{"formula": "perovskite CaZrS3", "sg": "Pnma", "xc": "the Wannier-Mott model (on r2SCAN's masses and permittivity)", "Wannier–Mott exciton Rydberg energy Ry* [eV]": 0.043, "Wannier-Mott exciton radius [Å]": 20.1}